DFT results

amorphous In-Ga-Zn oxide (In:Ga:Zn = 4:1:1), H atom (of a hydroxyl; nearest O at 0.988 and 1.83 Å; its O has In at 2.16 Å (which has 6 O), In at 2.23 Å (5 O), In at 2.51 Å (6 O)) at interstitial H (charge +1; as a hydroxyl; nearest metals Ga at 2.6 Å, In at 2.6 Å, In at 2.8 Å, In at 3.0 Å and In at 3.3 Å)
functional: HSE06 on r2SCAN geometries
remark: such values missed their lab check, which had only other elements; a learned potential made the glass; the structure isn't a minimum in HSE06; includes a lasting rearrangement of the glass
quadrupole coupling C_Q of ²H: 0.227 MHz
field-gradient asymmetry η: 0.07

amorphous In-Zn-O with In:Zn = 2:1, H atom (neighbours Zn at 1.71 Å (which has 3 O), In at 1.88 Å (5 O); nearest O at 2.60 and 2.64 Å; H at 2.26 Å) at an O vacancy holding two H (charge 0; as two H on metals; the missing O was bonded to 2 In and 2 Zn; nearest metals Zn at 2.1 Å, In at 2.3 Å, In at 2.5 Å, In at 3.0 Å and Zn at 3.3 Å)
functional: HSE06 on r2SCAN geometries
remark: such values missed their lab check, which had only other elements; a learned potential made the glass; includes a lasting rearrangement of the glass
quadrupole coupling C_Q of ²H: 0.060 MHz
field-gradient asymmetry η: 0.29

amorphous multicomponent oxide with In, Ga and Zn cations in a mole ratio of 2:1:2, H atom (neighbours Zn at 1.70 Å (which has 3 O), Zn at 1.75 Å (3 O); nearest O at 2.68 and 3.06 Å) at an O vacancy holding one H (charge +1; as H on metal; the missing O was bonded to 1 In and 3 Zn; nearest metals Zn at 1.9 Å, Zn at 2.3 Å, Zn at 2.5 Å, In at 2.8 Å and Zn at 3.8 Å)
functional: r2SCAN meta-GGA
remark: such values missed their lab check, which had only other elements; a learned potential made the glass
quadrupole coupling C_Q of ²H: -0.037 MHz
field-gradient asymmetry η: 0.47

amorphous Ga-Zn-O with Ga:Zn = 5:1, H atom (neighbours Ga at 1.63 Å (which has 4 O), Ga at 1.81 Å (4 O); nearest O at 2.31 and 2.47 Å) at an O vacancy with one H 2.1 Å away (charge -1; as H on metal; the missing O was bonded to 3 Ga; the metals nearest to the vacant site are Ga at 1.5 Å, Ga at 1.7 Å, Ga at 2.5 Å, Ga at 3.5 Å and Zn at 3.5 Å)
functional: LAK on r2SCAN geometries
remark: such values missed their lab check, which had only other elements; a learned potential made the glass; metals trap two of the electrons
quadrupole coupling C_Q of ²H: 0.075 MHz
field-gradient asymmetry η: 0.34